Calculated properties

[DFT (r2SCAN)] Cu (copper) [Fm-3m], cleavage fracture on a (100) plane decorated with Zr_Cu substitutional defects, Zr coverage 3.92 atoms nm⁻² or 1 per 4 primitive 1×1 cells, no net cell charge, cleavage through a 1.79 Å interlayer gap (remark: this method missed its lab check): segregation energy per Zr atom from the bulk to the relaxed fracture surface (negative for an embrittler) = -0.57 eV, relative shift of the relaxed separation work from the pure-crystal value = -10.3 %